Computed values

[r²SCAN] Sr2CrGeO6 [Fm-3m]: theoretical density = 5.92 g/cm3, energy relative to the most stable decomposition products = 69 meV per atom, cohesive energy = 5.35 eV/atom, density of states at the Fermi level = 0.36 per eV per atom
[r²SCAN] AuB2Mo [P3m1, trigonal]: theoretical density = 11.49 g/cm3, energy relative to the most stable decomposition products = 216 meV per atom, cohesive energy = 5.48 eV/atom, density of states at the Fermi level = 0.41 per eV per atom